Computed values

| compound | symmetry | system | functional | remark | result |
|---|---|---|---|---|---|
| rhombohedral YAuO$_{2}$ | R$\bar{3}$m | - | r2SCAN | doubtful | harmonic mean of the directional hole effective masses 0.583 m_e |
| monoclinic PbSi$_{3}$ | C2/m | - | PBEsol | - | atomic volume 24.1 A^3/atom |
| cubic Ca$_{2}$NiPd | Fm$\bar{3}$m | - | r2SCAN | without LO-TO splitting | ω$_{max}$(Γ) 220 1/cm |
| hexagonal Ca$_{3}$CuAl$_{3}$Si$_{2}$ | P$\bar{6}$2m | - | OFR2 | - | DOS within ~0.2 eV of E$_{F}$ 0.233 states/eV per atom |
| rhombohedral In$_{3}$Ga$_{2}$P$_{3}$Sb$_{2}$ | R3m | uniaxial strain ∥ [1$\bar{1}$00]: +1% | PET-OMat-S+D3(BJ) (machine-learned potential) | without LO-TO splitting | ω$_{max}$(Γ) 346 1/cm |
| Ir4Mg3In5 | P-43m | - | r2SCAN | - | lowest zone-centre optic mode frequency (negative when imaginary) 71.66 1/cm |
| orthorhombic AgHg$_{2}$GaSe$_{2}$S$_{2}$ | Fmm2 | - | PBEsol | - | formation energy from the elements -0.33 eV per atom |
| orthorhombic HfTaCoNi | Amm2 | - | r2SCAN | - | DOS within ~0.2 eV of E$_{F}$ 0.431 states/eV per atom; mean magnitude of the group velocity on the Fermi surface 3.513 10⁵ m/s |
| Cr5Pb | Cmmm | - | PBEsol | doubtful | formation energy from the elements 0.50 eV per atom |
| tetragonal Sr$_{2}$Ir$_{2}$AlSi | P4mm | -4.5% (001) biaxial strain | MACE-MPA-0 (machine-learned potential) | - | lowest zone-centre optic mode frequency (negative when imaginary) 90.08 1/cm |
| hexagonal Ta$_{2}$Ti$_{3}$CN$_{4}$ | P$\bar{6}$m2 | - | HSE06 | - | computed bandgap 0.00 eV |
| SnSi6C | P-42m | -1.2% biaxial strain in the (001) plane | r2SCAN | - | atomic volume 18.4 A^3/atom |